First-principles data

r²SCAN+rVV10 predicts that one He atom in Al₃O₃N glass (guest stationary in the most stable position of one cell, its centre 2.26 Å from the nearest atom of the empty glass, nearest guest–host pair He–O at 2.33 Å) (remark: a learned potential made the glass) has a net atomic charge on He (Bader) of -0.04 e, a max. atomic displ. (host atoms) of 0.11 Å and an E_strain (glass) of 0.04 eV.